{"compound": "Ge(110), each top Ge atom capped by one H, after adsorption of 4.4 HCl nm⁻²", "system": "lateral cell area of 1.36 nm²", "method": "r2SCAN+rVV10", "remark": "a rebuilt layer, which a real surface needn't reach", "average Bader charge on added Cl atoms coordinated to 1 Ge [e]": -0.57, "mean Cl-Ge bond length for added Cl bonded to 1 Ge [Å]": 2.176}
{"compound": "α-quartz SiO2(0001) with 9.7 F per nm², after replacing 2.1 O per nm² by 2 F each", "system": "1.44 nm² cell", "method": "r2SCAN+rVV10", "average Bader charge on added F atoms coordinated to 1 Si [e]": -0.86, "mean F-Si bond length for added F bonded to 1 Si [Å]": 1.570}
{"compound": "initially clean Pd(111) after adsorption of 11.4 Br atoms per nm²", "system": "lateral cell area of 0.79 nm²", "method": "r2SCAN+rVV10", "remark": "a rebuilt layer, which a real surface needn't reach; its electronic state is in doubt; r2SCAN+rVV10's magnetism here may be an artefact", "mean net Bader charge on added Br coordinated to 2 Pd and lying more than 0.6 Å below at least one of them [e]": -0.27, "mean bond length d_Br–Pd of an added Br atom bound to 2 Pd with at least one of them over 0.6 Å higher than itself [Å]": 2.495}
{"compound": "initially bare Mo(100), after adsorbing 10.1 H per nm²", "system": "0.79 nm² cell", "method": "r2SCAN+rVV10", "remark": "r2SCAN+rVV10's magnetism here may be an artefact", "average Bader charge on added H atoms coordinated to 2 Mo [e]": -0.44, "mean H-Mo bond length for added H bonded to 2 Mo [Å]": 1.881}
{"compound": "rutile-type SnO2(110) with an adsorbed coverage of 14.0 H per nm² on the initially bare surface", "system": "lateral cell area of 1.29 nm²", "method": "r2SCAN+rVV10", "remark": "a rebuilt layer, which a real surface needn't reach; electrons probably enter the slab's conduction band, so it's sensitive to the cell and method; sensitive to the slab's thickness", "average Bader charge on added H atoms coordinated to 1 O [e]": 0.61, "mean H-O bond length for added H bonded to 1 O [Å]": 0.984}